Crystal  Space group  System  Theory  Work function [eV]
Ga2Pd2PtRh  Pmc21  (110) slab, 7.2 Å thick  DFT (r2SCAN)  4.73
V2Ti  P63/mmc  (10-10) slab, 8.7 Å thick  DFT (PBEsol)  4.07
NiIrY2  P21/m  (100) slab, 5.2 Å thick  hybrid DFT (HSE06)  2.71
WPt3Cu2  P4/mmm  (101) surface, 10.7 Å film  DFT-LDA  5.08